- SnSi2Ge [Cm]: HISS energy of mixing from Si3Ge and Sn3Ge in the C2/m structure 66.32 meV/atom